First-principles data

r2SCAN run on TiAl in P4/mmm, L10 structure, in shear on (110) along [1-10], other stresses relaxed (remark: run without spin, though a magnetic state lies lower at the highest stress) finished: shortest Ti-Al distance (among the unstrained crystal's neighbours, at the highest stress) = 2.76 Å, longest Ti-Al distance (among the unstrained crystal's neighbours, at the highest stress) = 3.05 Å, shortest Ti-Ti distance (among the unstrained crystal's neighbours, at the highest stress) = 2.74 Å, longest Ti-Ti distance (among the unstrained crystal's neighbours, at the highest stress) = 2.81 Å, shortest Al-Al distance (among the unstrained crystal's neighbours, at the highest stress) = 2.74 Å, longest Al-Al distance (among the unstrained crystal's neighbours, at the highest stress) = 2.81 Å